When rhombohedral barium thorium hafnium oxide (Ba2ThHf6O16) (space group R-3, #148) is calculated with DFT (r2SCAN), the incompressibility is 175 GPa.
When LiNbO3-type lithium tantalate is calculated with DFT (r2SCAN), the incompressibility is 134 GPa. In experiments on it, the bulk modulus is 126.36 GPa (trigonal, 298 K, adiabatic, Hill average of single-crystal elastic constants).
We ran DFT (r2SCAN) on orthorhombic Sr-Pd-In compound SrPdIn (space group Pnma, #62) and found that its incompressibility is 58 GPa.
We ran r2SCAN+rVV10 on Ba2Sb2O7 (space group Imma) and found that its incompressibility is 144 GPa.